Simulation summary

When the reaction SiH3CH3* → CH3* + SiH3* on Pt(111) is calculated with harmonic transition-state theory on optB88-vdW//rev-vdW-DF2 (remark: the same calculation in rev-vdW-DF2 missed its lab check on barriers; it probably has a faster way to split; only an estimate, as no saddle converged; a reactant or product has no intact minimum), the log10(k_rev/s⁻¹) at 300 °C, per site at unit coverages is 3.0.
We ran harmonic transition-state theory on r²SCAN+rVV10//rev-vdW-DF2 on the reaction SiH2Cl2* → SiH2Cl* + Cl* on Si-terminated IrSi(011) (axes b < a < c) precovered with 5.1 F per nm² (1.57 nm² cell) (remark: the same calculation in rev-vdW-DF2 missed its lab check on clean surfaces' barriers; only an estimate, as no saddle converged) and found that its log10(k_rev/s⁻¹) at 300 °C, per site at unit coverages is 3.5.
When the reaction Co(tmeda)Cl2* → Co(tmeda)Cl* + Cl* on Co(0001) (tmeda: tetramethylethylenediamine) is calculated with harmonic transition-state theory on r²SCAN+rVV10//rev-vdW-DF2 (remark: the same calculation in rev-vdW-DF2 missed its lab check on barriers; a pose with a barely broken bond is lower; the path may not begin at the reactant's pose; it probably has a faster way to split; no saddle was found on the path; further bonds break past the saddle), the log10(k_rev/s⁻¹) at 300 °C, per site at unit coverages is 12.9.
We ran harmonic transition-state theory on rev-vdW-DF2 on Mo(CO)5(ads) → Mo(CO)4(ads) + CO(ads) on Mo5Si3(110) with Si termination (remark: this method missed its lab check on barriers) and found that its log10(k_rev/s⁻¹) at 300 °C, per site at unit coverages is -0.4.
We ran harmonic transition-state theory on r²SCAN+rVV10//rev-vdW-DF2 on the reaction Ni(cyclo[C(CHCH3)CHCHCHCH])(EtCp)* → Ni(EtCp)* + cyclo[C(CHCH3)CHCHCHCH]* on Al-terminated NiAl(100) (remark: the same calculation in rev-vdW-DF2 missed its lab check on barriers) and found that its log10(k_rev/s⁻¹) at 300 °C, per site at unit coverages is -1.8.
When the reaction HCl* → Cl* + H* on Ni-terminated δ-Ni2Si(100) (axes b < a < c) precovered with 5.7 Cl per nm² (1.05 nm² surface supercell) is calculated with harmonic transition-state theory on rev-vdW-DF2 (remark: this method missed its lab check on clean surfaces' barriers), the log10(k_rev/s⁻¹) at 300 °C, per site at unit coverages is 6.9.
When the surface reaction O3* → O2* + O* over Ir(111) at a Me-amd coverage of 2.5 per nm² (1.61 nm² cell, Me-amd: N,N'-dimethylacetamidinate) is calculated with harmonic transition-state theory on r²SCAN+rVV10//rev-vdW-DF2 (remark: the same calculation in rev-vdW-DF2 missed its lab check on clean surfaces' barriers; an adsorbed state may be short-lived; no saddle was found on the path; may be too fast, as any rise to the separated fragments isn't counted), the log10(k_rev/s⁻¹) at 300 °C, per site at unit coverages is -6.1.
When the elementary reaction SiH3Cl* → SiH3* + Cl* on the Si-terminated (111) surface of C54-phase TiSi2 at a preadsorbed I coverage of 5.9 nm⁻² (1.36 nm² surface supercell) is calculated with harmonic transition-state theory on r²SCAN+rVV10//rev-vdW-DF2 (remark: the same calculation in rev-vdW-DF2 missed its lab check on clean surfaces' barriers; the surface itself rearranges; the layer has a lower arrangement that the search missed; the path may rise further; only an estimate, as no saddle converged), the log10(k_rev/s⁻¹) at 300 °C, per site at unit coverages is 6.0.